The initial uptake of tricarbonyl(trimethylenemethane)ruthenium after the inhibitor acetylacetone (enol) (100 Pa; a full layer wherever it stays) on bare TiN(100) surface relative to an amorphous Si$_3$N$_4$ surface with NH$_2$ and NH densities of 4.3 and 4.3 nm⁻² (precursor supplied at 10 Pa) was studied in transition-state theory on rev-vdW-DF2//r²SCAN+rVV10 (no better than guessing on published processes) (remark: this method missed its lab check on sticking probabilities; first steps on ideal surfaces, not a film's selectivity; one patch of a glass that a learned potential made; the limits are for a further step that takes 1 s or no time; the slab has a lower form; this approach missed its lab check on selectivity; uptake on TiN(100) may be too low), where its lower bound of log10 of the TiN(100)-to-Si$_3$N$_4$ uptake-rate ratio at 150 °C equals -34.6, its lower bound of log10 of the TiN(100)-to-Si$_3$N$_4$ uptake-rate ratio at 250 °C equals -28.3, its lower bound of log10 of the TiN(100)-to-Si$_3$N$_4$ uptake-rate ratio at 350 °C equals -24.1, its upper limit of the base-10 logarithm of the uptake rate on TiN(100) relative to Si$_3$N$_4$ at 150 °C equals -29.4, its upper limit of the base-10 logarithm of the uptake rate on TiN(100) relative to Si$_3$N$_4$ at 250 °C equals -22.8 and its upper limit of the base-10 logarithm of the uptake rate on TiN(100) relative to Si$_3$N$_4$ at 350 °C equals -19.5.